DFT results

[HSE06 ΔSCF on r2SCAN+rVV10 geometries] hydroxylated (001) surface of anatase TiO2 with 4.7 terminal OH groups per nm², surface O atom (bonded to Ti, and to Ta of the adsorbate; accepting an H bond from O; 0.3 Å above the adsorbate-free surface's top heavy atom) beside reacted Ta(NMe2)5 (turned into C10H31N5Ta (with H from the slab, on O)), coverage 0.78 × 10¹⁴ cm⁻² (remark: its lab check passed, but had no case like this; the real surface's full reconstruction is left out; other products may be lower): EB(O 1s) (adsorbate-free surface E_vac = 0, calibrated to one experimental line) = 535.32 eV, ΔEB(O 1s) relative to the substrate line = -0.44 eV
[optB88-vdW//rev-vdW-DF2] RuOF4* → RuF4* + O* on Ru(0001) already carrying 4.9 × 10¹⁴ C2H5/cm², simulation cell of 1.02 nm² in the surface plane (remark: the same calculation in rev-vdW-DF2 missed its lab check on clean surfaces' barriers; the layer has a lower arrangement that the search missed; the saddle has no imaginary mode on a rigid slab; the search may have missed a lower arrangement of the layer): activation energy from the adsorbed reactant = 0.21 eV, ΔETS relative to the clean surface (gas-phase reference for both) = -0.09 eV